Computed values

According to rev-vdW-DF2 on r²SCAN+rVV10 geometries, the reaction Si-C + HBr → Si-Br + H-C of one molecule with one Si-C bond in a-SiOC (9 at.% C, H-free, Si42C10O64 supercell) (one typical bond, r(Si–C) = 1.89 Å, CN(attacked Si) = 2 O + 2 C, CN(leaving C) = 4 Si, θ at C = 82°, 112°, 120° relative to the bond) (remark: not checked against measurements; the glass is a bond-switching model) has an encounter complex energy relative to the infinitely separated molecule and glass of -0.43 eV. At the PBE0-D3(BJ) on r²SCAN+rVV10 geometries level, the reaction Si-H + HCl → Si-Cl + H2 of one molecule with one Si-H bond in hydrogenated amorphous silicon carbonitride (SiCN:H) with 21% H (modelled as Si46N32C26H28) (at one 1.5 Å bond picked as typical, with the attacked Si bonded to H at 1.50, C at 1.78, C at 1.82 and C at 1.97 Å, and the leaving H to 1 Si) (remark: not checked against measurements; the glass is a bond-switching model; this glass's gap and easiest reactions may be those of defects) shows an encounter complex energy relative to the infinitely separated molecule and glass of -0.57 eV. At the r²SCAN+rVV10 level, the reaction Si-C + CH3OH → Si-OCH3 + H-C of one molecule with one Si-C bond in organosilicate glass (SiCOH) with CH2 as a quarter of its bridges (modelled as Si32C16O48H32) (at one 1.88 Å bond picked as typical, with the attacked Si bonded to 2 O and 2 C, and the leaving C to 2 H and 2 Si at angles of 107°, 108° and 118° to the bond) (remark: not checked against measurements; the glass is a bond-switching model) shows an encounter complex energy relative to the infinitely separated molecule and glass of -0.62 eV. According to rev-vdW-DF2 on r²SCAN+rVV10 geometries, the reaction Si-CH3 + H2S → Si-SH + CH4 of one molecule with one Si-CH3 bond in hydrogenated amorphous SiC with 42 atomic percent hydrogen (simulated as Si40C44H60) (one Si–C bond (1.85 Å, chosen for a low saddle-point energy), Si under attack 4-fold coordinated by C, leaving C shared by 3 H and 1 Si at 105°, 111° and 116° to the bond) (remark: not checked against measurements; the glass is a bond-switching model) has an encounter complex energy relative to the infinitely separated molecule and glass of 0.12 eV. At the r²SCAN on r²SCAN+rVV10 geometries level, the reaction Ge-O + HCl → Ge-Cl + H-O of one molecule with one Ge-O bond in vitreous GeO2 (at one Ge–O–Ge linkage of 136°, 1.74 Å breaking bond selected for a low-energy final state, target Ge bonded to 4 O, leaving O to 2 Ge) (remark: not checked against measurements; a learned potential made the glass) shows an encounter complex energy relative to the infinitely separated molecule and glass of -0.25 eV. According to r²SCAN on r²SCAN+rVV10 geometries, the reaction P-O + HCl → P-Cl + H-O of one molecule with one P-O bond in borophosphosilicate glass with a 3:2:14 molar ratio of boron to phosphorus to silicon (model composition Si28B6P4O75) (P–O scission at a site chosen as representative, 1.56 Å bond, target P bound to 4 O, leaving-group O shared by 1 P and 1 Si with a bridging angle of 138°) (remark: not checked against measurements; the glass is a bond-switching model) has an encounter complex energy relative to the infinitely separated molecule and glass of -0.18 eV. At the r²SCAN+rVV10 level, the reaction Si-O + H2S → Si-SH + H-O of one molecule with one Si-O bond in amorphous SiOCN with 11% H (modelled as Si40O40N18C10H14) (at one 1.62 Å bond picked as typical, with the attacked Si bonded to 3 O and 1 N, and the leaving O to 2 Si at an angle of 120° to the bond) (remark: not checked against measurements; the glass is a bond-switching model) shows an encounter complex energy relative to the infinitely separated molecule and glass of -0.43 eV.